First-principles data

Formula & Symmetry & Case & Method & Remark & Result \\
\hline
Sc$_2$Ni$_2$Zn & - & slab model of the (010) surface, ~8 Å thick, indexed on the ordered crystal's axes, outermost Ni replaced by Pt & HISS & doubtful & E$_{vac}$ − E$_F$ 4.15 eV \\
CuAg3Zn2Si2S8 & C2 & - & HSE06 & - & calculated band gap 2.81 eV \\
Mo$_2$RhCo & Pmmm & - & PBEsol & - & cell volume per atom 13.4 Å³ per atom \\
(10$\bar{1}$0)-oriented In$_2$AlN$_3$ surface & P$\bar{3}$m1 & 5.4 Å thick & r²SCAN+D3(BJ) & - & E$_{vac}$ − E$_F$ 5.13 eV \\
In$_5$Ga$_3$Te$_2$Se$_4$S$_2$ & Pm & - & PET-MAD-S 1.6+D3(BJ) (machine-learned potential) & - & shear modulus (VRH average) 15.32 GPa; Hill-averaged Young's modulus 39.16 GPa; largest normal-mode wavenumber at the simulation cell's Brillouin-zone center 295.4 cm⁻¹; Ga$_4$TeSe$_2$S–In$_4$TeSe$_2$S mixing energy (P2/m endmembers as reference) 11.99 meV atom⁻¹; ν$_H$ 0.278 \\
BaCaSb & P4/nmm & - & HSE06 & - & density of states within about 0.2 eV of the Fermi energy 1.413 states/eV per atom \\
ZrWN & P4/nmm & F substituting for N, 1 in 8 & HSE06 & - & density of states within about 0.4 eV of the Fermi energy 0.631 states/eV per atom \\
WMo$_3$S$_2$Te$_6$ & Cm & neutral Mo vacancy (site 3 of 3), 24-site supercell, all Δμ = 0 relative to the elemental phases & HSE06 & doubtful: it includes the strain energy of another functional's geometry & E$_f$ 3.55 eV \\
(11$\bar{2}$0)-oriented MoRhCo$_2$ surface & P3m1 & 4.0 Å thick & r²SCAN+rVV10 & - & E$_{vac}$ − E$_F$ 4.37 eV \\
LiSnAs & R-3m & neutral Sn-on-Li antisite, 24-atom cell, from the pure elements & PBEsol & - & E$_f$ 2.03 eV \\
ZrPtPd2 & Cmcm & - & PBEsol & - & Θ$_D$ (elastic) 339.7 K \\
Ga$_4$Al$_2$P$_5$As & P3m1 & Zn substituting for Al (next to 3 As and 1 P), 1 out of 6 & HSE06 & - & calculated largest E$_g$ near the Fermi energy 1.550 eV; calculated ε(lowest unoccupied) − ε(highest occupied) 0.000 eV \\